When interstitial H near the interface of amorphous Al2O3 on ZnO(11-20) (5.5 Å into ZnO from interface 1, bonded to 1 O in charge state +1 and to 3 Zn in charge state -1) is calculated with DFT-r2SCAN (remark: one site in one model; one charge is only metastable; the same calculation in HSE06 missed its lab check), the transition level above valence band of ZnO (+1/0) is 3.01 eV and the transition level above valence band of ZnO (+1/-1) is 2.10 eV.